formula, symmetry, functional, result
trigonal BaPdPtO6, P312, r²SCAN shifted to the HSE06 gap, refractive index for 589 nm light polarised normal to the c axis 0.51; index of refraction along c at a wavelength of 589 nm 1.94
Bi4Ta2O11, P-1, r²SCAN shifted to the HSE06 gap, "n(589 nm) at 40° from c 2.38; n (λ = 589 nm, E at 7° to b) 2.40; refractive index n at 41° from [100] (λ = 589 nm) 2.42"
Li3Tl2Br5, C2/m, r²SCAN+rVV10 shifted to the HSE06 gap, index of refraction along c at a wavelength of 589 nm 2.03; refractive index along the b axis at 589 nm 2.05; refractive index at 589 nm normal to the bc plane 2.08
Zr2CoRhSb2, Pm, r²SCAN shifted to the HSE06 gap, refractive index along the b axis at 589 nm 5.20; refractive index n at 21° from [100] (λ = 589 nm) 5.24; n(589 nm) at 31° from c 5.26